DFT results

At the vdW-DF3-opt1 level, tin substituting for tungsten in WRh$_3$ (P6$_3$/mmc) (with 25% tin) shows an electronic density of states near the Fermi level (within about 0.4 eV) of 0.766 states/eV per atom.